{"compound": "Al0.25Ga0.75N/Si3N4 heterostructure formed on the polar surfaces of Al0.25Ga0.75N", "system": "Al atom (bonded to 4 N at 1.85 to 1.95 Å; 4.3 Å from the defect's centre; 1.3 Å into the Al0.25Ga0.75N from the interface at the N face (000-1) of Al0.25Ga0.75N) at interstitial H (charge +1; 5.1 Å into the Al0.25Ga0.75N from the interface at the N face (000-1) of Al0.25Ga0.75N) in a stack", "method": "HSE06 ΔSCF", "remark": "atoms' shifts narrowly missed their lab check; one small model of the interface; the frozen core made Al's shifts 12% off in test molecules", "Al 2p binding energy minus its average over interior sites of the Al0.25Ga0.75N without the defect [eV]": 0.84}
{"compound": "reaction Ru(PhEt)(chd)* → Ru(PhEt)* + chd* on Ru(0001) precovered with 3.8 NH per nm²", "system": "1.59 nm² cell, PhEt: ethylbenzene, chd: 1,3-cyclohexadiene", "method": "optB88-vdW//rev-vdW-DF2", "remark": "the same calculation in rev-vdW-DF2 missed its lab check on clean surfaces' barriers; the path may rise further; only an estimate, as no saddle converged", "E_a from the adsorbed reactant [eV]": 1.70, "transition-state energy referenced to the vapor-phase reactant [eV]": 0.45}